DFT results

Fe3Si on ZnO(10-10)
functional: r²SCAN with HSE06 band edges
remark: this method failed its lab check
Ec − EF at the interface: -0.12 eV
EF − Ev at the interface: 2.62 eV

Na (110) in contact with baddeleyite-type HfO2 (001)
functional: r²SCAN+rVV10
remark: this method failed a lab check: a work of adhesion's change between two substrates
W_sep: 0.90 J m⁻²
metal–substrate work of adhesion Wa (not exceeding 2σ_metal): 0.53 J m⁻²
equilibrium wetting angle θeq: 0 degrees

P63/mmc Nb2AlC(0001) on Fd-3m C(111)
functional: r²SCAN+rVV10
shortest interatomic distance across the interface: 2.19 Å

AlGaN2 (100) (Pmc21) [wurtzite (11-20)] on top of TiS3 (001) (P21/m)
functional: r²SCAN+rVV10 with HSE06 band edges
valence band offset of the film with respect to the substrate: -0.37 eV
conduction band offset of the film with respect to the substrate: 2.93 eV